Computed values

Within HSE06//r²SCAN+rVV10, OH-terminated a-InGaZnO4 with 3.4 HCl/nm² adsorbed (rearranged structure) (cell area 1.16 nm²) (remark: a rebuilt layer, which a real surface needn't reach; one patch of a glass that a learned potential made) is found to have a shift of the vacuum level from the unmodified surface (against the potential deep in the slab) of 1.29 eV.
Al2O3 (amorphous, initially bare) after HCl adsorption to a surface coverage of 5.4 per square nanometer (cell area 1.11 nm²) was studied in HSE06//r²SCAN+rVV10 (remark: a rebuilt layer, which a real surface needn't reach; one patch of a glass that a learned potential made), where its shift of the vacuum level from the unmodified surface (against the potential deep in the slab) equals 1.38 eV.